r²SCAN+rVV10 predicts that the (1 1 0) surface plane of Eu3Al2As4 (C2/c, No. 15) (outermost layer AlAs, subsurface Eu) has an electron work function of 2.99 eV.